DFT results

r2SCAN predicts that PbSb2O6-type manganese antimonate(0001) surface has an ionization potential of 5.91 eV.